Computed values

We ran DFT (PBEsol) on SiGeO4 [F-43m] and found that its electron effective mass is 0.49 m_e. When a freestanding sheet of WS2 (two monolayers stacked with a 180° twist, sulfur above sulfur) is calculated with rev-vdW-DF2, the calculated smallest direct gap is 1.900 eV. We ran DFT (PBEsol) on monoclinic AlInGaP3 [Pm, No. 6] (superlattice, 1/1 stacking) and found that its mean distance from In to its 4 nearest neighbours is 2.512 Å and its mean distance from Al to its 4 nearest neighbours is 2.369 Å. We ran PBE0@PBE on a freestanding sheet of WO2 (untwisted bilayer, O facing a hollow of the other layer) and found that its calculated band gap is 2.70 eV.